{"formula": "CaPbTi2O6", "sg": "Amm2", "case": "neutral O vacancy defect (site 1 of 4), 30-atom supercell, elemental reference states", "xc": "DFT (LDA)", "remark": "doubtful: it includes the strain energy of another functional's geometry", "energy of formation [eV]": 6.15}
{"formula": "CaB12Sn", "sg": "Fm-3m", "case": "C substituting for B, 1 in 48", "xc": "DFT (r2SCAN)", "lattice constant a [angstrom]": 8.322, "doped-site bond distance d_avg, averaged over the 5 nearest neighbours [angstrom]": 1.677, "ΔV_atom/V_atom [%]": -0.393}
{"formula": "UIr2Si2", "sg": "I4/mmm", "case": "Hf-on-U substitution, 1-in-6 replacement", "xc": "MS-B86bl", "density of electronic states g(E) within roughly 0.4 eV on either side of the Fermi level [states/eV per atom]": 0.914, "DOS spin polarization near E_F [%]": 12.85, "total spin magnetic moment of the cell [Bohr magnetons]": 2.202, "highest spin magnetic moment among all atomic sites [Bohr magnetons]": 1.874}
{"formula": "ScZrBi", "sg": "P4/nmm", "xc": "MACE-MPA-0 (machine-learned potential)", "mean atomic volume [Å³ per atom]": 24.5}
{"formula": "uranium sesquinitride (U2N3)", "sg": "P-3m1", "case": "W-on-U substitution, 1-in-12 replacement", "xc": "rVV10", "density of electronic states g(E) within roughly 0.4 eV on either side of the Fermi level [states/eV per atom]": 1.266, "DOS spin polarization near E_F [%]": 69.15, "total spin magnetic moment of the cell [Bohr magnetons]": 17.99, "highest spin magnetic moment among all atomic sites [Bohr magnetons]": 1.555}
{"formula": "Ni5Si", "sg": "Pmmn", "xc": "DFT-PBEsol", "bulk modulus [GPa]": 239}
{"formula": "TaMo3S4Se4", "case": "N substituting for S (site 2 of 4) in a sheet, 1 in 12", "xc": "r2SCAN+SOC", "density of electronic states g(E) within roughly 0.4 eV on either side of the Fermi level [states/eV per atom]": 0.274}
{"formula": "IrIn2O6", "sg": "Pnnm", "xc": "DFT-PBEsol", "density of electronic states g(E) within roughly 0.4 eV on either side of the Fermi level [states/eV per atom]": 0.558, "arithmetic mean of the Voigt and Reuss shear moduli [GPa]": 40.08, "aggregate Young's modulus Y (VRH) [GPa]": 106.5, "ν_H": 0.328, "v_L (polycrystal) [km s⁻¹]": 4.651, "transverse acoustic velocity v_T in polycrystalline form [km s⁻¹]": 2.353}
{"formula": "Mg3IrCu2", "sg": "P-3m1", "case": "neutral Ir vacancy defect, supercell of 48 atoms", "xc": "DFT (r2SCAN)", "density of electronic states g(E) within roughly 0.4 eV on either side of the Fermi level [states/eV per atom]": 0.309}
{"formula": "Be2La2O5", "sg": "C2/c", "case": "P substituting for O (site 3 of 4), 1 in 20", "xc": "DFT (r2SCAN)", "lattice constant a [angstrom]": 7.696, "cell parameter along the b axis [angstrom]": 7.367, "unit-cell parameter c [angstrom]": 7.679, "doped-site bond distance d_avg, averaged over the 2 nearest neighbours [angstrom]": 2.211, "ΔV_atom/V_atom [%]": 5.819}
{"formula": "SrCo2Al9", "sg": "P6/mmm", "case": "Zn-on-Co substitution, 1-in-4 replacement", "xc": "optB88-vdW", "density of electronic states g(E) within roughly 0.4 eV on either side of the Fermi level [states/eV per atom]": 0.299}
{"formula": "C2N2H5Cl", "sg": "Cmc2_1", "case": "isolated sheet, 3L", "xc": "r2SCAN+D3(BJ)", "electron effective mass m* [m_e]": 4.12}
{"formula": "Mg3Ir2CuIn3", "sg": "P-62m", "xc": "hybrid DFT (HSE06)", "remark": "doubtful: it includes the strain energy of another functional's geometry", "enthalpy of formation [eV/atom]": -0.27}
{"formula": "dolomite-type BaB2SnO6", "case": "Ga-on-Sn substitution, 1-in-4 replacement", "xc": "hybrid DFT (HSE06)", "calculated widest band gap in the vicinity of the Fermi level [eV]": 5.183, "calculated HOMO-LUMO energy gap ΔE_HL [eV]": 0.273, "total spin magnetic moment of the cell [Bohr magnetons]": 1, "highest spin magnetic moment among all atomic sites [Bohr magnetons]": 0.101}
{"formula": "AuCu3-type Pu3Ga", "xc": "DFT (r2SCAN)", "remark": "not the ground state", "density of electronic states g(E) within roughly 0.2 eV on either side of the Fermi level [states/eV per atom]": 0.793, "mean magnitude of the group velocity on the Fermi surface [10⁵ m/s]": 2.701, "DOS spin polarization near E_F [%]": 32.36, "highest spin magnetic moment among all atomic sites [Bohr magnetons]": 5.399}
{"formula": "Y5Ir3", "sg": "P6_3/mcm", "case": "Ca-on-Y substitution (14-fold site), 1-in-20 replacement", "xc": "hybrid DFT (HSE06)", "substitutional energy [eV]": 0.75}
{"formula": "Ti8Co3Ni", "sg": "C2/m", "xc": "DFT (r2SCAN)", "density [g/cm3]": 5.926, "mean NN distance [angstrom]": 2.590, "lattice constant a [angstrom]": 8.476, "cell parameter along the b axis [angstrom]": 8.468, "unit-cell parameter c [angstrom]": 5.274, "angle β between the conventional lattice vectors a and c [degrees]": 113.7}
{"formula": "Co2PtCu2 (110) surface", "sg": "Immm", "case": "6.3 Å thick layer", "xc": "MACE-MPA-0 (machine-learned potential)", "surface energy γ [J m⁻²]": 1.53}
{"formula": "NbNiSi", "sg": "Pnma", "case": "(001) surface, 10.5 Å film", "xc": "DFT-PBEsol", "vacuum work function [eV]": 4.19}
{"formula": "Ti2AlC (11-20) surface", "sg": "R3m", "case": "7.6 Å thick layer", "xc": "DFT (LDA)", "remark": "doubtful: it includes the strain energy of another functional's geometry", "surface energy γ [J m⁻²]": 2.71}
{"formula": "TlHCl2", "sg": "P2_1/m", "case": "isolated sheet, 3L", "xc": "SCAN+rVV10", "conduction band minimum below the vacuum level [eV]": 3.56}
{"formula": "Ca2AsH (100) surface", "sg": "P4/nmm", "case": "10.9 Å thick layer", "xc": "hybrid DFT (HSE06)", "separation of the film's two opposite outermost atomic planes [angstrom]": 9.663, "minimum interatomic distance [angstrom]": 2.215}
{"formula": "Sc6Al2O", "sg": "Fm-3m", "case": "(111) surface, 5.1 Å film", "xc": "hybrid DFT (HSE06)", "calculated E_g [eV]": 0.00}
{"formula": "CaZn (110) surface", "sg": "Pm-3m", "case": "5.1 Å thick layer", "xc": "r2SCAN+rVV10", "vacuum work function [eV]": 3.12}